ZnGa$_{10}$Al$_{2}$As$_{2}$Se$_{13}$ (space group No. 8) by r2SCAN, static, by perturbation theory -> static powder d$_{eff}$ 34.49 pm/V, static SHG d$_{max}$ (parallel polarizations) 44.54 pm/V
HBO$_{2}$ (space group No. 9) by r2SCAN, static, by perturbation theory -> static powder d$_{eff}$ 1.09 pm/V, static SHG d$_{max}$ (parallel polarizations) 1.65 pm/V
Dy$_{6}$ZnTiO$_{12}$ (space group No. 8) by r2SCAN, static, by perturbation theory -> static powder d$_{eff}$ 2.40 pm/V, static SHG d$_{max}$ (parallel polarizations) 4.35 pm/V
KSbS$_{2}$ (space group No. 9) by r2SCAN, static, by perturbation theory -> static powder d$_{eff}$ 17.13 pm/V, static SHG d$_{max}$ (parallel polarizations) 39.46 pm/V
KNaCuAsSe$_{4}$ (space group No. 82) by r2SCAN, static, by perturbation theory -> static powder d$_{eff}$ 169.02 pm/V, static SHG d$_{max}$ (parallel polarizations) 230.92 pm/V
Ga$_{5}$Si$_{2}$As$_{5}$Se$_{4}$ (space group No. 5) by r2SCAN, static, by perturbation theory -> static powder d$_{eff}$ 36.31 pm/V, static SHG d$_{max}$ (parallel polarizations) 49.90 pm/V
SrHfV2MoO11 (space group Cc) by r2SCAN, static, by perturbation theory -> static powder d$_{eff}$ 7.28 pm/V, static SHG d$_{max}$ (parallel polarizations) 12.00 pm/V
delta-AlO(OH) (space group No. 31) by r2SCAN, static, by perturbation theory -> static powder d$_{eff}$ 0.49 pm/V, static SHG d$_{max}$ (parallel polarizations) 0.83 pm/V